DFT results

According to r2SCAN+rVV10//rev-vdW-DF2, the reaction SiH4* + Br* → SiH3* + HBr* on Si-terminated tetragonal MoSi2(112) precovered with 6.5 Br per nm² (1.24 nm² surface supercell) (remark: the same calculation in rev-vdW-DF2 missed its lab check on clean surfaces' barriers; the surface itself rearranges; the layer has a lower arrangement that the search missed; the layer rearranges into a higher form than its reference, and a lower one may exist) has a reaction barrier referenced to the separately adsorbed reactants of 2.22 eV. At the r2SCAN+rVV10//rev-vdW-DF2 level, the reaction AlBr* + H* → Al* + HBr* on Al-terminated D023-ZrAl3(110) (remark: the same calculation in rev-vdW-DF2 missed its lab check; the path's real top is probably higher; only an estimate, as no saddle converged) shows a reaction barrier referenced to the separately adsorbed reactants of 1.81 eV. According to rev-vdW-DF2, the reaction Rh(acac)(cod)* + H* → Rh(cod)* + Hacac* on Rh(100) (Hacac: acetylacetone (enol), acac: acetylacetonate, cod: 1,5-cyclooctadiene) (remark: this method missed its lab check; the saddle is only one stage's, and another may be higher; DFT didn't follow the whole path) has a reaction barrier referenced to the separately adsorbed reactants of 0.88 eV. According to rev-vdW-DF2, H2O* + O* → 2 OH* on Ir(111) with 9.7 O·nm⁻² preadsorbed (1.03 nm² surface supercell) (remark: this method missed its lab check on clean surfaces' barriers; the layer rearranges into a higher form than its reference, and a lower one may exist; the search may have missed a lower arrangement of the layer) has a reaction barrier referenced to the separately adsorbed reactants of 0.16 eV, a reverse activation energy relative to the separately adsorbed products of 0.04 eV and a ΔΔE_TS (covered − clean, each vs. gas phase) of 1.26 eV.